Calculated properties

formula & space group & case & functional & remark & result \\
\hline
RbCl$_3$ & R$\bar{3}$m & - & DD-r2SCANH & - & calculated largest E$_g$ near the Fermi energy 6.248 eV; calculated HOMO-LUMO gap 6.248 eV \\
AuAgF$_5$ & C2/c & - & r2SCAN+D3(BJ) & - & a 6.314 Å; b-axis length 7.306 Å; unit-cell edge length c 7.976 Å \\
Sc$_5$Ru$_4$Ga & P4/mmm & neutral Sc vacancy (V$_{Sc}$) (site 3 of 3), 40-site supercell, all Δμ = 0 relative to the elemental phases & r2SCAN+rVV10 & - & energy of formation 3.65 eV \\
SrCa$_2$In$_2$Ge(010) surface & Cmcm & film thickness 5.8 Å & HISS & - & electron work function 2.83 eV \\
HfZrTi2Se8 & - & sheet & SCAN & - & conduction band minimum below the vacuum level 5.40 eV \\
Sc$_2$Zr$_3$N$_4$ & P$\bar{3}$m1 & Bi incorporated on the Sc sublattice (Bi$_{Sc}$), 1-in-8 replacement & MS-PBEl & doubtful: it includes the strain energy of another functional's geometry & energy of substitution 7.45 eV \\
ordered In$_{0.6}$Ga$_{0.4}$N & Imm2 & neutral In vacancy (V$_{In}$) (site 2 of 2), 30-atom host supercell & DFT-HSE06 & - & calculated largest E$_g$ near the Fermi energy 1.202 eV; calculated HOMO-LUMO gap 1.202 eV; total spin moment m$_s$ of the cell 3 μB; highest spin magnetic moment among all atomic sites 0.732 μB \\
SrScCuTe$_3$ & P2$_1$/m & - & HSEsol & - & average electron effective mass 0.45 m0 \\
Ca$_2$Pt$_3$CuAs$_4$ & P$\bar{4}$m2 & neutral As vacancy (V$_{As}$) (site 3 of 3), 30-site supercell, all Δμ = 0 relative to the elemental phases & DFT-HSE06 & doubtful: it includes the strain energy of another functional's geometry & energy of formation 2.87 eV \\
Ti$_3$Ta$_2$Nb$_2$N$_7$ & Cm & neutral Ta vacancy (V$_{Ta}$) (site 1 of 2), 42-site supercell, all Δμ = 0 relative to the elemental phases & r2SCAN+D3(BJ)-ATM & - & energy of formation 2.79 eV \\
Ga2BN3 & Imm2 & (100) surface, 4.4 Å film & r2SCAN+rVV10 & - & VBM depth below vacuum 5.57 eV \\
TiPd$_2$Sn(100) surface & I4/mmm & film thickness 8.5 Å & DFT-HSE06 & doubtful: it includes the strain energy of another functional's geometry & surface formation energy 1.64 J m⁻² \\